[ωB97M-V/SMD//B3LYP-D4] Si–Si cleavage through NH3-assisted water attack on Si(SiH3)(OH)2-SiH3 (a molecular model of silicon) in aqueous solution, microsolvated by 3 extra waters, 1 mol/L etchant, associative route (remark: this method missed its lab check): ΔG‡ at 25 °C (maximum rise in G from the reactants or any prior minimum) = 51.8 kJ/mol, log10 of the per-bond transition state theory rate in s⁻¹ at 25 °C in 1 M etchant = 3.7, Eyring log(k_2/M⁻¹ s⁻¹) per bond at 25 °C and infinite dilution = 3.7
[ωB97M-V/SMD//B3LYP-D4] aqueous reaction of HCl with Si(NH2)3–NHSiH3 (a molecular model of silicon nitride) to cleave the Si–N linkage, 3 additional explicit water molecules, 1 M preassociated etchant, direct pathway without an adduct, not the lowest pathway found (remark: this method missed its lab check; ωB97M-V's Si-N barriers are far below those from measured etch rates): ΔG‡ at 25 °C (maximum rise in G from the reactants or any prior minimum) = 137.3 kJ/mol
[PBE0-D3(BJ)/SMD//B3LYP-D4] H2PO4⁻-induced splitting of Al(OH)2(H2O)-OAl(OH)2(H2O) (Al2O3 model cluster) at its Al–O bond under aqueous conditions, 3 additional explicit H₂O, etchant at 1 mol L⁻¹, path starting with binding of the new group at the metal center (remark: this method missed its lab check; the metal has fewer neighbors than in many solids, so may react far more easily than its film; the metal may hold too few waters; ωB97M-V's barriers on metals are below measured ones; forms with a further bridge, which can be much lower, were left out): ΔG‡ at 25 °C (maximum rise in G from the reactants or any prior minimum) = 41.9 kJ/mol, log10 of the per-bond transition state theory rate in s⁻¹ at 25 °C in 1 M etchant = 5.5
[PBE0-D3(BJ)/SMD//B3LYP-D4] reaction of H3PO4 with B(OH)2–OB(OH)2 (model compound for B2O3) that cleaves the B–O linkage in aqueous solution, microsolvated by 3 extra waters, 1 mol/L etchant, associative route (remark: this method missed its lab check): ΔG‡ at 25 °C (maximum rise in G from the reactants or any prior minimum) = 45.9 kJ/mol, log10 of the per-bond transition state theory rate in s⁻¹ at 25 °C in 1 M etchant = 4.7
[PBE0-D3(BJ)/SMD//B3LYP-D4] the aqueous oxidation of the Si-H bond of SiH-H on an edge of a ten-atom cage cut from silicon and capped with H, as on a (100) face (a cluster model of silicon) by peracetic acid, 3 further explicit waters, etchant at 1 mol/L, an alternative to the lowest path found, one-step oxidation (remark: this method missed its lab check): ΔG‡ at 25 °C (maximum rise in G from the reactants or any prior minimum) = 112.1 kJ/mol
[ωB97M-V/SMD//B3LYP-D4] hydrolysis of the Si-Si bond in Si(SiH3)2F-SiH3 (a cluster model of silicon) in aqueous solution, associative pathway in pure water, 3 extra explicit H2O (remark: this method missed its lab check): ΔG‡ at 25 °C (maximum rise in G from the reactants or any prior minimum) = 101.9 kJ/mol, log10(k_Eyring/s⁻¹) per bond at 25 °C in pure water = -5.1
[ωB97M-V/C-PCM//B3LYP-D4] oxidation of the Si-Si bond in the SiGe cluster model SiH2(OH)-Si(SiH3)(GeH3)2 by aqueous H2O2, alternative path (not the lowest found) via multi-step oxidation, 3 extra explicit waters, 1 M etchant (remark: this method missed its lab check): ΔG‡ at 25 °C (maximum rise in G from the reactants or any prior minimum) = 90.6 kJ/mol
[PBE0-D3(BJ)/SMD//B3LYP-D4] aqueous cleavage of the Si-O bond of Si(OH)-O at a bridgehead of the cage Si(OSiH2O)3SiH (a cluster model of SiO2) by acid hydrolysis with H3O⁺, with 3 extra explicit water molecules and 1 M etchant, via an associative route other than the lowest route identified (remark: this method missed its lab check; probably too high, as the hydronium must stay beside the bond): ΔG‡ at 25 °C (maximum rise in G from the reactants or any prior minimum) = 95.1 kJ/mol
[PBE0-D3(BJ)/SMD//B3LYP-D4] aqueous cleavage of the Si-O bond of SiF3-OSi(CH3)3 (a cluster model of a silylated oxide or low-k film) by water (helped by H3PO4), microsolvated by 3 extra waters, 1 mol/L etchant, associative route (remark: this method missed its lab check): ΔG‡ at 25 °C (maximum rise in G from the reactants or any prior minimum) = 58.9 kJ/mol, log10 of the per-bond transition state theory rate in s⁻¹ at 25 °C in 1 M etchant = 2.5
[ωB97M-V/SMD//B3LYP-D4] the aqueous cleavage of the Ge-Ge bond of Ge(GeH3)2(OH)-GeH3 (a cluster model of germanium) by HF, 3 further explicit waters, etchant at 1 mol/L, direct path with no adduct (remark: this method missed its lab check; ωB97M-V's barriers for Ge and SiGe are far above those from measured etch rates): ΔG‡ at 25 °C (maximum rise in G from the reactants or any prior minimum) = 135.7 kJ/mol, log10 of the per-bond transition state theory rate in s⁻¹ at 25 °C in 1 M etchant = -11.0, Eyring log(k_2/M⁻¹ s⁻¹) per bond at 25 °C and infinite dilution = -11.0
[ωB97M-V/SMD//B3LYP-D4] aqueous-phase rupture of the Hf–N linkage in Hf(OH)3-NHHf(OH)3, a molecular model of surface-oxidised hafnium nitride, by water alone, neat H₂O, hydrolytic route, 3 added explicit H₂O (remark: this method missed its lab check; the metal has fewer neighbors than in many solids, so may react far more easily than its film; the metal may hold too few waters; ωB97M-V's barriers on metals are below measured ones; forms with a further bridge, which can be much lower, were left out): ΔG‡ at 25 °C (maximum rise in G from the reactants or any prior minimum) = 50.0 kJ/mol, log10(k_Eyring/s⁻¹) per bond at 25 °C in pure water = 4.0
[ωB97M-V/C-PCM//B3LYP-D4] cleavage of the Si–C bond in Si(OSiH3)(OH)2-CH3, a molecular model of low-k organosilicate glass, by aqueous HF, microsolvated by 3 extra waters, 1 mol/L etchant, associative route (remark: this method missed its lab check): ΔG‡ at 25 °C (maximum rise in G from the reactants or any prior minimum) = 170.2 kJ/mol, log10 of the per-bond transition state theory rate in s⁻¹ at 25 °C in 1 M etchant = -17.0
[PBE0-D3(BJ)/SMD//B3LYP-D4] aqueous-phase Si–Cl bond breaking induced by the HF2⁻ ion in Si(SiH3)3–Cl (model cluster for halogen-etched silicon), reactants plus 3 explicit H2O, etchant conc. 1 M, direct non-adduct route (remark: this method missed its lab check; rough, as its top isn't a saddle): Gibbs free energy barrier at 25 °C (largest rise from the reactants or any preceding minimum, including off-path minima) = 61.6 kJ/mol, log10 of the per-bond transition state theory rate in s⁻¹ at 25 °C in 1 M etchant = 2.0
[ωB97M-V/C-PCM//B3LYP-D4] the aqueous oxidation of the In-As bond of In(OH)2(H2O)-AsH2 (a cluster model of InAs) by H2O2 with H3O⁺, 3 further explicit waters, etchant at 1 mol/L, its parts already together, multistep oxidation (remark: this method missed its lab check; B3LYP-D4 and ωB97M-V disagree, so the saddle may be misplaced; probably too high, as this functional overestimates saddles with a long O-O bond; the metal has fewer neighbors than in many solids, so may react far more easily than its film; the metal may hold too few waters; ωB97M-V's barriers on metals are below measured ones): Gibbs free energy barrier at 25 °C (largest rise from the reactants or any preceding minimum, including off-path minima) = 145.0 kJ/mol, log10 of the reaction rate per bond in 1/s from the Eyring equation at 25 °C with the preassociated etchant complex at 1 M = -12.6
[PBE0-D3(BJ)/SMD//B3LYP-D4] neutral aqueous hydrolysis of SiF3–OSi(OH)2F (a cluster mimicking SiO2) at the Si–O bond, microsolvated by 3 additional waters, in pure water, associative channel, not the lowest located (remark: this method missed its lab check): ΔG‡ at 25 °C (maximum rise in G from the reactants or any prior minimum) = 28.5 kJ/mol
[r2SCAN-D4/SMD//B3LYP-D4] the aqueous cleavage of the Si-Si bond of SiH2(OH)-SiH2BH3⁻ (a cluster model of boron-doped silicon) by water, 3 further explicit waters, in pure water, an alternative to the lowest path found, associative path (remark: this method missed its lab check): ΔG‡ at 25 °C (maximum rise in G from the reactants or any prior minimum) = 163.3 kJ/mol
[LC-ωPBE-D3(BJ)/SMD//B3LYP-D4] aqueous-phase scission of the germanium–silicon bond in Ge(OH)3-SiH3 (a molecular model for SiGe) by the F⁻ ion, microsolvated by 3 extra waters, 1 mol/L etchant, associative route (remark: this method missed its lab check; ωB97M-V's barriers for Ge and SiGe are far above those from measured etch rates): ΔG‡ at 25 °C (maximum rise in G from the reactants or any prior minimum) = 160.1 kJ/mol, log10 of the per-bond transition state theory rate in s⁻¹ at 25 °C in 1 M etchant = -15.3
[DLPNO-CCSD(T)/CBS//B3LYP-D4 plus ωB97M-V/SMD solvation] Si-Br bond scission by HF in the halogen-etched Si model cluster Si(SiH3)3-Br in water, microsolvated by 3 extra waters, 1 mol/L etchant, associative route (remark: this method missed its lab check; rough, as its top isn't a saddle): ΔG‡ at 25 °C (maximum rise in G from the reactants or any prior minimum) = 50.6 kJ/mol, log10 of the per-bond transition state theory rate in s⁻¹ at 25 °C in 1 M etchant = 3.9
[ωB97M-V/C-PCM//B3LYP-D4] aqueous cleavage of the Si-N bond of Si(OH)3-NH2 (a cluster model of silicon nitride) by water (helped by acetic acid), with 3 extra explicit water molecules and 1 M etchant, via an associative route other than the lowest route identified (remark: this method missed its lab check; ωB97M-V's Si-N barriers are far below those from measured etch rates): ΔG‡ at 25 °C (maximum rise in G from the reactants or any prior minimum) = 21.2 kJ/mol
[PBE0-D3(BJ)/SMD//B3LYP-D4] Si–N bond cleavage by aqueous NH2O⁻ in the silicon nitride cluster model Si(NHSiH3)3-NH2, microsolvated by 3 extra waters, 1 mol/L etchant, associative route (remark: this method missed its lab check; a lower path may exist; ωB97M-V's Si-N barriers are far below those from measured etch rates): ΔG‡ at 25 °C (maximum rise in G from the reactants or any prior minimum) = 73.8 kJ/mol, log10 of the per-bond transition state theory rate in s⁻¹ at 25 °C in 1 M etchant = -0.1
[r2SCAN-D4/SMD//B3LYP-D4] aqueous reaction of HF with Si(NH2)3–NHSi(OH)3 (a molecular model of silicon nitride) to cleave the Si–N linkage, microsolvated by 3 extra waters, 1 mol/L etchant, associative route (remark: this method missed its lab check; probably overstates the barrier, as another protonated group would leave first; ωB97M-V's Si-N barriers are far below those from measured etch rates): ΔG‡ at 25 °C (maximum rise in G from the reactants or any prior minimum) = 33.7 kJ/mol, log10 of the per-bond transition state theory rate in s⁻¹ at 25 °C in 1 M etchant = 6.9
[r2SCAN-D4/SMD//B3LYP-D4] aqueous oxidation of the Si-C bond of Si(OH)3-CH3 (a cluster model of a low-k organosilicate) by peracetic acid, 3 additional explicit water molecules, 1 M etchant, stepwise oxidation (remark: this method missed its lab check): ΔG‡ at 25 °C (maximum rise in G from the reactants or any prior minimum) = 97.0 kJ/mol, log10 of the per-bond transition state theory rate in s⁻¹ at 25 °C in 1 M etchant = -4.2
[ωB97M-V/SMD//B3LYP-D4] aqueous reaction of H3PO4 with Si(NH2)3–NH2 (a molecular model of silicon nitride) to cleave the Si–N linkage, microsolvated by 3 extra waters, 1 mol/L etchant, associative route (remark: this method missed its lab check; ωB97M-V's Si-N barriers are far below those from measured etch rates): ΔG‡ at 25 °C (maximum rise in G from the reactants or any prior minimum) = 41.2 kJ/mol, log10 of the per-bond transition state theory rate in s⁻¹ at 25 °C in 1 M etchant = 5.6
[ωB97M-V/SMD//B3LYP-D4] reaction of Si(OH)3-NHSiH3 (Si3N4 cluster model) with two HF in water to break the Si–N bond, with 3 extra water molecules treated explicitly, 1 mol L⁻¹ preassembled etchant, via an associative pathway (remark: this method missed its lab check; ωB97M-V's Si-N barriers are far below those from measured etch rates): ΔG‡ at 25 °C (maximum rise in G from the reactants or any prior minimum) = 32.3 kJ/mol, log10 of the reaction rate per bond in 1/s from the Eyring equation at 25 °C with the preassociated etchant complex at 1 M = 7.1